Simulation summary

[revM06] CaMg₃Te₄ (calcium magnesium telluride) in Pm3̄m, no. 221 (remark: doubtful: it includes the strain energy of another functional's geometry): CaTe–MgTe mixing energy (Fm3̄m endmembers as reference) = 51.67 meV atom⁻¹